We ran PBE+D3 on a neutral Ga vacancy in InGaAlAs3 (Imm2) (30-atom cell, from the pure elements) (remark: doubtful: it includes the strain energy of another functional's geometry) and found that its formation energy E<sub>f</sub> is 3.2 eV.